Compound	Symmetry	System	Functional	Result
NiAl₇	No. 225	-	MS-PBEl	DOS within ~0.4 eV of EF 0.408 states/eV per atom
Ba₃SrPt₄In₈	No. 8	-	SevenNet-l3i5 (machine-learned potential)	bulk modulus K 35 GPa
Mg₃Si₂	-	slab model of the (100) surface, with a thickness of about 8 Å	PBEsol+D3(BJ)	work function Φ 3.86 eV
YPd₂Al	No. 194	Si substitutional on Al, substitution level 1/8	DFT-HSE06	ΔE_sub 0.25 eV